Relaxed structures from a DFT study of the reaction NH2(g) + H* → NH3(g) (abstraction by a radical) at a surface N atom on H-covered InN(000-1)

They can include metastable forms and reference structures, such as a clean host or a free molecule. Learned potentials proposed many of the starting structures, and made any amorphous part.

A slab (H29In48N52, net moment 1 μB), relaxed in r2SCAN+rVV10 with the first 45 atoms held:
129
Lattice="12.2549 0 0 -6.1275 10.6131 0 0 0 27.5" pbc="T T F"
H 3.659 0.852 6
H 9.687 2.743 6
H -1.092 3.481 6
H -2.468 4.389 6
H 3.56 6.281 6
H 5.036 7.019 6
H 3.659 7.927 6
H -2.567 9.818 6
H -1.092 10.556 6
N 4.085 0 6.337
N -2.042 3.538 6.337
N 4.085 7.075 6.337
H 10.213 0 6.707
H 1.021 1.769 6.707
H 7.149 1.769 6.707
H 4.085 3.538 6.707
H 1.021 5.307 6.707
H 7.149 5.307 6.707
H -2.043 7.075 6.707
H -5.106 8.844 6.707
H 1.021 8.844 6.707
In 4.085 0 8.457
In 10.213 0 8.457
In 1.021 1.769 8.457
In 7.149 1.769 8.457
In -2.042 3.538 8.457
In 4.085 3.538 8.457
In 1.021 5.307 8.457
In 7.149 5.307 8.457
In -2.043 7.075 8.457
In 4.085 7.075 8.457
In -5.106 8.844 8.457
In 1.021 8.844 8.457
N 2.042 0 9.145
N 8.17 0 9.145
N -1.021 1.769 9.145
N 5.106 1.769 9.145
N 2.042 3.538 9.145
N 8.17 3.538 9.145
N -1.021 5.307 9.145
N 5.106 5.307 9.145
N -4.085 7.075 9.145
N 2.042 7.075 9.145
N -1.021 8.844 9.145
N 5.106 8.844 9.145
In 2.046 0.006 11.309
In -1.019 1.776 11.311
In 5.099 1.766 11.309
In 2.042 3.538 11.291
In 8.179 3.538 11.303
In -1.019 5.299 11.311
In 5.099 5.309 11.309
In -4.084 7.077 11.288
In 2.046 7.07 11.309
In 5.103 8.838 11.303
In -1.025 8.851 11.303
In 2.043 10.612 11.288
N 4.084 -0.001 12.017
N 10.215 0 11.996
N 1.024 1.774 12.02
N 7.149 1.77 11.991
N -2.042 3.538 12.02
N 4.081 3.538 12.013
N 1.024 5.302 12.02
N 7.149 5.306 11.991
N -2.04 7.076 11.996
N 4.084 7.077 12.017
N -5.107 8.846 11.997
N 1.02 8.843 11.997
In 10.226 0.001 14.146
In 7.147 1.778 14.139
In 7.147 5.298 14.139
In -2.029 7.075 14.146
In 1.014 8.834 14.148
In 7.141 8.855 14.148
In 1.027 1.778 14.181
In 4.076 3.538 14.171
In 10.211 3.538 14.181
In 1.027 5.298 14.182
In 4.081 7.083 14.175
In -2.046 10.605 14.175
N 5.113 1.771 14.849
N 5.113 5.305 14.849
N 8.17 0 14.854
N 11.236 1.761 14.864
N 8.156 3.538 14.865
N -1.019 5.315 14.863
N -4.085 7.076 14.854
N 2.034 7.079 14.868
N -1.017 8.835 14.876
N 5.11 8.853 14.876
N -4.094 10.609 14.868
N 2.05 3.538 14.954
In 8.173 0 16.981
In 5.078 1.679 17.002
In 11.187 1.839 17.027
In 8.245 3.538 17.03
In -1.069 5.237 17.026
In 5.078 5.397 17.002
In -4.082 7.077 16.981
In 2.117 7.082 17.031
In 5.066 8.78 17.041
In -1.06 8.908 17.041
In -4.012 10.607 17.031
In 2.045 3.539 17.137
N 4.16 3.538 17.638
N 4.083 0.002 17.74
N 10.214 0 17.665
N 0.998 1.73 17.653
N 7.147 1.771 17.657
N 10.206 3.538 17.737
N 0.996 5.347 17.652
N 7.147 5.305 17.656
N -2.042 7.076 17.665
N 4.083 7.073 17.744
N 1.018 8.848 17.665
N 7.145 8.841 17.665
H 10.193 0.008 18.686
H 7.151 1.75 18.678
H 0.987 1.76 18.673
H 4.264 3.538 18.654
H 0.986 5.316 18.672
H 7.151 5.326 18.678
H -2.062 7.068 18.686
H -5.095 8.825 18.686
H 1.033 8.865 18.687
N 2.333 3.542 19.811
H 2.849 2.733 20.171
H 2.852 4.352 20.167

A slab (H29In48N52, net moment 1 μB), relaxed in r2SCAN+rVV10 with the first 45 atoms held:
129
Lattice="12.2549 0 0 -6.1275 10.6131 0 0 0 27.5" pbc="T T F"
H 3.659 0.852 6
H 9.687 2.743 6
H -1.092 3.481 6
H -2.468 4.389 6
H 3.56 6.281 6
H 5.036 7.019 6
H 3.659 7.927 6
H -2.567 9.818 6
H -1.092 10.556 6
N 4.085 0 6.337
N -2.042 3.538 6.337
N 4.085 7.075 6.337
H 10.213 0 6.707
H 1.021 1.769 6.707
H 7.149 1.769 6.707
H 4.085 3.538 6.707
H 1.021 5.307 6.707
H 7.149 5.307 6.707
H -2.043 7.075 6.707
H -5.106 8.844 6.707
H 1.021 8.844 6.707
In 4.085 0 8.457
In 10.213 0 8.457
In 1.021 1.769 8.457
In 7.149 1.769 8.457
In -2.042 3.538 8.457
In 4.085 3.538 8.457
In 1.021 5.307 8.457
In 7.149 5.307 8.457
In -2.043 7.075 8.457
In 4.085 7.075 8.457
In -5.106 8.844 8.457
In 1.021 8.844 8.457
N 2.042 0 9.145
N 8.17 0 9.145
N -1.021 1.769 9.145
N 5.106 1.769 9.145
N 2.042 3.538 9.145
N 8.17 3.538 9.145
N -1.021 5.307 9.145
N 5.106 5.307 9.145
N -4.085 7.075 9.145
N 2.042 7.075 9.145
N -1.021 8.844 9.145
N 5.106 8.844 9.145
In 2.048 0.005 11.31
In 8.171 0.002 11.288
In -1.019 1.774 11.309
In 5.1 1.767 11.31
In 2.043 3.537 11.291
In 8.177 3.538 11.304
In -1.021 5.3 11.308
In 5.101 5.308 11.309
In 2.049 7.072 11.308
In 8.168 7.076 11.288
In 5.103 8.838 11.304
In -1.026 8.852 11.304
N 4.085 0.001 12.021
N 10.215 0 11.999
N 1.023 1.773 12.016
N 7.148 1.771 11.997
N -2.043 3.537 12.018
N 4.081 3.538 12.016
N 1.023 5.305 12.011
N 7.148 5.305 11.998
N -2.042 7.076 11.992
N 4.087 7.075 12.018
N -5.107 8.846 11.997
N 1.021 8.844 11.992
In 10.226 -0.001 14.15
In 7.142 1.78 14.148
In 7.143 5.296 14.149
In -2.033 7.078 14.141
In 1.015 8.838 14.141
In -5.112 8.857 14.148
In 4.085 -0.001 14.182
In 1.024 1.775 14.176
In 4.079 3.539 14.176
In 10.209 3.532 14.176
In 1.024 5.302 14.168
In 4.093 7.076 14.176
N 8.17 0.001 14.855
N 5.112 1.775 14.865
N 11.235 1.76 14.871
N 2.04 3.543 14.934
N 8.161 3.537 14.876
N -1.022 5.313 14.852
N 5.113 5.301 14.87
N -4.085 7.076 14.855
N 2.038 7.08 14.853
N -1.014 8.833 14.866
N 5.112 8.852 14.877
N -4.093 10.611 14.867
In 8.17 0.003 16.983
In 5.069 1.695 17.029
In 11.192 1.833 17.035
In 8.248 3.536 17.041
In -1.082 5.236 17.006
In 5.073 5.375 17.034
In -4.086 7.078 16.983
In 2.134 7.094 17.007
In 5.069 8.776 17.043
In -1.059 8.91 17.031
In -4.002 10.609 17.031
In 2.042 3.539 17.106
N 0.991 5.36 17.636
N 1.004 1.737 17.655
N 7.149 1.772 17.664
N 4.123 3.536 17.652
N 7.153 5.306 17.665
N -2.04 7.075 17.657
N -5.108 8.846 17.665
N 1.021 8.843 17.657
N -2.039 10.608 17.739
N 4.085 10.61 17.666
N -2.039 3.538 17.751
N 4.084 7.072 17.752
H 10.191 0 18.687
H 1.039 1.754 18.675
H 7.153 1.75 18.686
H 4.09 3.512 18.672
H 7.162 5.326 18.686
H 0.949 5.428 18.654
H -2.059 7.069 18.678
H -5.092 8.831 18.686
H 1.036 8.856 18.678
N 1.915 3.812 19.89
H 2.363 4.676 20.216
H 0.96 3.872 20.259

A slab (H29In48N52, net moment 1 μB), relaxed in r2SCAN+rVV10 with the first 45 atoms held:
129
Lattice="12.2549 0 0 -6.1275 10.6131 0 0 0 27.5" pbc="T T F"
H 3.659 0.852 6
H 9.687 2.743 6
H -1.092 3.481 6
H -2.468 4.389 6
H 3.56 6.281 6
H 5.036 7.019 6
H 3.659 7.927 6
H -2.567 9.818 6
H -1.092 10.556 6
N 4.085 0 6.337
N -2.042 3.538 6.337
N 4.085 7.075 6.337
H 10.213 0 6.707
H 1.021 1.769 6.707
H 7.149 1.769 6.707
H 4.085 3.538 6.707
H 1.021 5.307 6.707
H 7.149 5.307 6.707
H -2.043 7.075 6.707
H -5.106 8.844 6.707
H 1.021 8.844 6.707
In 4.085 0 8.457
In 10.213 0 8.457
In 1.021 1.769 8.457
In 7.149 1.769 8.457
In -2.042 3.538 8.457
In 4.085 3.538 8.457
In 1.021 5.307 8.457
In 7.149 5.307 8.457
In -2.043 7.075 8.457
In 4.085 7.075 8.457
In -5.106 8.844 8.457
In 1.021 8.844 8.457
N 2.042 0 9.145
N 8.17 0 9.145
N -1.021 1.769 9.145
N 5.106 1.769 9.145
N 2.042 3.538 9.145
N 8.17 3.538 9.145
N -1.021 5.307 9.145
N 5.106 5.307 9.145
N -4.085 7.075 9.145
N 2.042 7.075 9.145
N -1.021 8.844 9.145
N 5.106 8.844 9.145
In 2.061 0.001 11.312
In 8.167 0.006 11.291
In -1.024 1.775 11.302
In 5.101 1.759 11.313
In 2.049 3.538 11.291
In 8.173 3.533 11.309
In -1.024 5.299 11.303
In 5.101 5.307 11.309
In 2.049 7.075 11.302
In 8.168 7.073 11.285
In 5.101 8.838 11.303
In -1.03 8.86 11.312
N 10.213 0.001 11.995
N 1.021 1.769 11.99
N 7.145 1.77 12.015
N -2.042 3.537 12.017
N 4.088 3.535 12.015
N 1.021 5.308 11.995
N 7.148 5.306 11.996
N -2.042 7.075 11.989
N 4.084 7.075 12.017
N -5.106 8.844 11.989
N 1.021 8.844 11.99
N 4.087 0.004 12.063
In 10.223 0.001 14.145
In 1.009 1.768 14.137
In 1.017 5.316 14.145
In 7.143 5.297 14.148
In -2.036 7.068 14.136
In 1.026 8.834 14.137
In 7.139 8.846 14.136
In 4.099 0.025 14.246
In 7.123 1.781 14.177
In 4.109 3.521 14.176
In 10.211 3.536 14.176
In 4.084 7.073 14.176
N 2.014 -0.001 14.854
N 11.237 1.76 14.87
N 2.039 3.537 14.854
N 8.165 3.543 14.865
N -1.016 5.314 14.864
N 5.113 5.304 14.865
N -4.083 7.078 14.859
N 2.033 7.074 14.87
N -1.007 8.819 14.854
N 5.11 8.852 14.865
N 2.044 10.609 14.854
N 5.118 1.79 14.962
In 11.18 1.841 17.034
In 2.035 3.546 16.98
In 8.259 3.545 17.029
In -1.06 5.221 17.027
In 5.068 5.387 17.028
In 2.131 7.065 17.034
In 8.167 7.07 16.987
In -1.016 8.824 17
In 5.052 8.767 17.028
In -4.107 10.607 17
In 2.054 10.611 16.98
In 5.09 1.739 17.212
N -2.084 10.544 17.463
N 1.009 1.775 17.673
N 7.207 1.773 17.655
N 4.06 3.589 17.659
N 1.01 5.317 17.661
N 7.145 5.301 17.661
N -2.044 7.049 17.67
N 1.032 8.837 17.673
N 7.126 8.829 17.67
N 4.1 10.608 17.661
N -2.039 3.538 17.757
N 4.083 7.077 17.757
H 1.008 1.793 18.694
H 7.205 1.773 18.677
H 4.059 3.595 18.68
H 1.022 5.295 18.682
H 7.15 5.309 18.682
H -2.056 7.045 18.691
H 1.049 8.845 18.694
H 7.13 8.817 18.691
H 4.074 10.608 18.682
N 4.829 1.248 19.514
H 5.242 0.366 19.815
H 3.866 1.187 19.844
